DFT results

| Formula | Space group | System | Functional | Work function Φ [eV] |
|---|---|---|---|---|
| terbium iridium selenide Tb$_6$IrSe$_5$ | #12 | (1 3 1) surface plane | r²SCAN | 3.00 |